First-principles data

Co6PdNi (space group Pm) (-4.5% (001) biaxial strain, out-of-plane dimension fixed) was studied in PBEsol, where its mean distance to the nearest neighbour equals 2.372 Å, its shortest distance from Co to its first shell of neighbours equals 2.360 Å and its longest distance from Co to its first shell of neighbours equals 2.540 Å.

Mn3TeO6 (space group R-3) (+2% biaxial strain in the (0001) plane, other dimensions held) was studied in PBE (remark: not the ground state), where its mean distance to the nearest neighbour equals 2.020 Å, its shortest distance from O to its first shell of neighbours equals 1.978 Å and its longest distance from O to its first shell of neighbours equals 2.320 Å.

Within PBE+D3(BJ), WHfS2Se2 (space group P-6m2) (in the WMoS2Se2 lattice) is found to have a mean distance to the nearest neighbour of 2.515 Å and a mean distance from the Hf site to its 6 nearest neighbours of 2.613 Å.

Within PBEsol, NiO (space group P4_2/mmc) (in the CuO lattice) is found to have a mean distance to the nearest neighbour of 1.930 Å and a mean distance from the Ni site to its 4 nearest neighbours of 1.930 Å.

Within PBE, Hf5CN4 (space group R-3m) (-2.4% biaxial strain in the (0001) plane, other dimensions held) is found to have a mean distance to the nearest neighbour of 2.233 Å, a shortest distance from Hf to its first shell of neighbours of 2.229 Å and a longest distance from Hf to its first shell of neighbours of 2.277 Å.

cuprite Cu2O (+1.5% (001) biaxial strain, out-of-plane dimension fixed) was studied in PBEsol, where its mean distance to the nearest neighbour equals 1.851 Å, its shortest distance from O to its first shell of neighbours equals 1.851 Å and its longest distance from O to its first shell of neighbours equals 1.851 Å.

A sheet of MoSSe (-1.5% uniaxial strain in its plane, at right angles to a shortest lattice vector) was studied in PBEsol, where its mean distance to the nearest neighbour equals 2.424 Å, its height between the outermost atoms equals 3.238 Å, its shortest distance from Mo to its first shell of neighbours equals 2.385 Å, its longest distance from Mo to its first shell of neighbours equals 2.512 Å and its transverse strain in the plane equals 0.350 %.

Within PBEsol, TiAlN2 (space group P-4m2) (in the GaAlN2 lattice) is found to have a mean distance to the nearest neighbour of 1.909 Å and a mean distance from the Ti site to its 4 nearest neighbours of 1.947 Å.

Within PBEsol, MoB4 (space group Immm) (+2% (001) biaxial strain, out-of-plane dimension fixed) is found to have a mean distance to the nearest neighbour of 1.867 Å, a shortest distance from B to its first shell of neighbours of 1.781 Å and a longest distance from B to its first shell of neighbours of 1.954 Å.

Within PBE, LaAuO2 (space group R-3m) (remark: doubtful) is found to have a mean distance to the nearest neighbour of 2.144 Å, a lattice constant c of 18.11 Å and a mean distance from the Au site to its 2 nearest neighbours of 2.041 Å.

PbWS2Se2 (space group P2/m) (uniaxial ε_[001] = +1.6%, ε_⊥ = 0) was studied in rev-vdW-DF2, where its mean distance to the nearest neighbour equals 2.533 Å, its shortest distance from W to its first shell of neighbours equals 2.423 Å and its longest distance from W to its first shell of neighbours equals 2.517 Å.

MgGaAlO4 (space group Imma) (+2% biaxial strain in the (001) plane, other dimensions held) was studied in PBE, where its mean distance to the nearest neighbour equals 1.978 Å, its shortest distance from Al to its first shell of neighbours equals 1.946 Å and its longest distance from Al to its first shell of neighbours equals 1.986 Å.

Within r2SCAN, KCaI3 (space group P4/mbm) (in the KSrI3 lattice) is found to have a mean distance to the nearest neighbour of 3.346 Å and a mean distance from the Ca site to its 6 nearest neighbours of 3.206 Å.

Within PBEsol, CoPt2Ni (space group Pmmm) (-4.5% biaxial strain in the (001) plane, other dimensions held) is found to have a mean distance to the nearest neighbour of 2.526 Å, a shortest distance from Ni to its first shell of neighbours of 2.529 Å and a longest distance from Ni to its first shell of neighbours of 2.669 Å.

Within PBEsol, Li4Ag2ZnSn (space group R3m) (in the Li4Ag2ZnGe lattice) is found to have a mean distance to the nearest neighbour of 2.622 Å and a mean distance from the Sn site to its 8 nearest neighbours of 2.724 Å.

ScInH2F2 (space group R3m) (in the ScAuH2F2 lattice) was studied in rev-vdW-DF2, where its mean distance to the nearest neighbour equals 2.002 Å and its mean distance from the In site to its 3 nearest neighbours equals 2.123 Å.

Within LDA, Ti6InPb (space group P-6m2) (-3% (11-20) biaxial strain, out-of-plane dimension fixed) is found to have a mean distance to the nearest neighbour of 2.766 Å, a shortest distance from In to its first shell of neighbours of 2.814 Å and a longest distance from In to its first shell of neighbours of 2.897 Å.

Within r2SCAN, ordered Sc0.75Al0.25N (space group Pmmm) (+1.5% (100) biaxial strain, out-of-plane dimension fixed) is found to have a mean distance to the nearest neighbour of 2.183 Å, a shortest distance from N to its first shell of neighbours of 2.137 Å and a longest distance from N to its first shell of neighbours of 2.292 Å.

A sheet of Ge4S4Te3Se was studied in LDA, where its mean distance to the nearest neighbour equals 2.505 Å, its height between the outermost atoms equals 3.228 Å, its lattice constant a equals 7.006 Å and its mean distance from the Ge site to its 6 nearest neighbours equals 2.568 Å.

Within PBE, an ultrathin sheet of WZrTiS6 is found to have a mean distance to the nearest neighbour of 2.450 Å, a height between the outermost atoms of 2.986 Å, a lattice constant a of 5.930 Å and a mean distance from the W site to its 6 nearest neighbours of 2.437 Å.

Within PBEsol, CaMgGe (space group F-43m) (-3% (111) biaxial strain, out-of-plane dimension fixed) is found to have a mean distance to the nearest neighbour of 2.829 Å, a shortest distance from Mg to its first shell of neighbours of 2.823 Å and a longest distance from Mg to its first shell of neighbours of 2.924 Å.

SnSi4C5 (space group P3m1) (-3% uniaxial strain along [1-100], other dimensions held) was studied in PBE, where its mean distance to the nearest neighbour equals 1.903 Å, its shortest distance from C to its first shell of neighbours equals 1.846 Å and its longest distance from C to its first shell of neighbours equals 2.050 Å.

ZnGeN2 (space group R3m) (in the ZnSiN2 lattice) was studied in PBE, where its mean distance to the nearest neighbour equals 1.840 Å.

Within PBE, Ni3In2Sb2 (space group C2/m) (+1.5% shear, axes [100] and [010]) is found to have a mean distance to the nearest neighbour of 2.622 Å, a shortest distance from Ni to its first shell of neighbours of 2.620 Å and a longest distance from Ni to its first shell of neighbours of 2.781 Å.

Within PBE, ordered Ge0.5Si0.5O2 (space group C222_1) (+2.4% shear, axes [010] and [100]) is found to have a mean distance to the nearest neighbour of 1.666 Å.

Within PBE, Fe2Pt3Pd3 (space group P-4m2) (on the lattice of Fe2Pt3Ni3) is found to have a mean distance to the nearest neighbour of 2.636 Å and a mean distance from the Pd site to its 12 nearest neighbours of 2.647 Å.

ZnGeO2 (space group Cmc2_1) (in the SnGeO2 lattice) was studied in rev-vdW-DF2, where its mean distance to the nearest neighbour equals 1.920 Å and its mean distance from the Zn site to its 4 nearest neighbours equals 2.182 Å.

Within r2SCAN, ordered Sn0.5Ge0.5Te (space group C2/m) (+1.5% (100) biaxial strain, out-of-plane dimension fixed) is found to have a mean distance to the nearest neighbour of 2.991 Å, a shortest distance from Sn to its first shell of neighbours of 3.017 Å and a longest distance from Sn to its first shell of neighbours of 3.352 Å.

La2PdNiGa4 (space group Amm2) (uniaxial ε_[010] = +1%, ε_⊥ = 0) was studied in PBEsol, where its mean distance to the nearest neighbour equals 2.635 Å, its shortest distance from La to its first shell of neighbours equals 3.207 Å and its longest distance from La to its first shell of neighbours equals 3.424 Å.

Within PBEsol, Y2Ga3N5 (space group I4/mmm) (on the lattice of Y2Sc3N5) is found to have a mean distance to the nearest neighbour of 2.112 Å and a mean distance from the Ga site to its 6 nearest neighbours of 2.250 Å.

Mo2AgTe4 (space group Fd-3m) (in the Cr2AgTe4 lattice) was studied in PBEsol, where its mean distance to the nearest neighbour equals 2.644 Å and its mean distance from the Mo site to its 6 nearest neighbours equals 2.724 Å.

Within PBE, an ultrathin sheet of VSSe (in the MoSSe lattice) is found to have a mean distance to the nearest neighbour of 2.407 Å, a height between the outermost atoms of 3.088 Å and a mean distance from the V site to its 6 nearest neighbours of 2.432 Å.